Formula, Space group, Theory, Mean atomic volume [Å3/atom]
ordered Na0.5Li0.5Se0.5S0.5, P3m1, revPBE, 22.7
FePt2Ni, Pmmm, PBEsol, 13.1
Hg1 O3 Zn2, Cm, SevenNet-l3i5 (machine-learned potential), 14.3
ordered PdGe0.5Si0.5, Pmn21, PBEsol, 15.2
WTiC2, R-3m, PET-OMat-S (machine-learned potential), 10.3
ordered Ta0.25Nb0.75, Fm-3m, PET-OMat-S (machine-learned potential), 18.3
Cd1 Te3 Zn2, P3m1, CHGNet 0.3.0 (machine-learned potential), 31.6
Hg4 O8 S1 Te1, P2, rev-vdW-DF2, 18.3
Pb1 Se1 Sn1 Te1, R3m, r2SCAN, 30.9
ordered Si0.75Ge0.25, P-4m2, Tersoff (force field), 20.6
Au1 Pt1, P4/mmm, EAM (force field), 16.9
YScO3, Pnma, SevenNet-0 (machine-learned potential), 12.6